formula & symmetry & case & theory & remark & result \\
\hline
BaIr$_2$BAs & I4mm & - & r2SCAN+SOC & - & electronic DOS in a window of about ±0.2 eV centered on the Fermi energy 0.282 states/eV per atom \\
Pt$_2$Ni$_3$ & I4/mmm & (110) surface plane, 7.6 Å thick layer & optB88-vdW & - & electronic DOS in a window of about ±0.2 eV centered on the Fermi energy 1.711 states/eV per atom; electron spin polarization in an energy window around E$_F$ -55.69 %; largest atomic spin magnetic moment 0.689 μB \\
NbPd$_4$ & I4/m & (100) surface plane, 6.2 Å thick layer & WC & - & electronic DOS in a window of about ±0.2 eV centered on the Fermi energy 0.963 states/eV per atom \\
LaIr$_2$GeSi & I4mm & - & HSE06 hybrid DFT & - & electronic DOS in a window of about ±0.2 eV centered on the Fermi energy 0.242 states/eV per atom \\
Hf$_5$AlPb$_2$ & I4/mcm & (101) surface plane, 4.9 Å thick layer & r2SCAN meta-GGA & - & electronic DOS in a window of about ±0.2 eV centered on the Fermi energy 0.981 states/eV per atom \\
ScPo & P63/mmc & - & DFT (PBEsol) & - & electronic DOS in a window of about ±0.2 eV centered on the Fermi energy 0.932 states/eV per atom \\
Sc5Co4Cu & P4/mmm & (110) surface, 6.5 Å film & HISS & - & electronic DOS in a window of about ±0.2 eV centered on the Fermi energy 0.574 states/eV per atom \\
HfRh$_2$Al$_5$ & I4/mmm & (100) surface plane, 10.1 Å thick layer & optPBE-vdW & - & electronic DOS in a window of about ±0.2 eV centered on the Fermi energy 0.566 states/eV per atom \\
HfTaSSe$_3$ & Pm & 2D sheet, 2 layers thick & r2SCAN+D3(BJ) & - & electronic DOS in a window of about ±0.2 eV centered on the Fermi energy 0.350 states/eV per atom \\
Mg$_2$PdAu$_6$ & C2/m & - & HSE06 hybrid DFT & - & electronic DOS in a window of about ±0.2 eV centered on the Fermi energy 0.243 states/eV per atom \\
La2Ni2In & P4/mbm & - & r2SCAN+rVV10 & - & electronic DOS in a window of about ±0.2 eV centered on the Fermi energy 0.663 states/eV per atom \\
Ba$_2$Pt$_6$SiAs & R$\bar{3}$m & - & HSE06 hybrid DFT & - & electronic DOS in a window of about ±0.2 eV centered on the Fermi energy 0.335 states/eV per atom \\
η-AuSn$_4$ & Ccce & (010) surface plane, 5.9 Å thick layer & vdW-DF-C09 & doubtful & electronic DOS in a window of about ±0.2 eV centered on the Fermi energy 0.539 states/eV per atom \\
AlB2-type MgB2 & P6/mmm & (10-11) surface, 8.5 Å film & DFT (PBEsol) & - & electronic DOS in a window of about ±0.2 eV centered on the Fermi energy 0.263 states/eV per atom \\
Hf$_2$GaN & R$\bar{3}$m & (11$\bar{2}$0) surface plane, 9.5 Å thick layer & r2SCAN+SOC & - & electronic DOS in a window of about ±0.2 eV centered on the Fermi energy 0.384 states/eV per atom \\
BaPdAgZn & R3m & (11$\bar{2}$0) surface plane, 11.2 Å thick layer & r2SCAN+D3(BJ)-ATM & - & electronic DOS in a window of about ±0.2 eV centered on the Fermi energy 0.428 states/eV per atom \\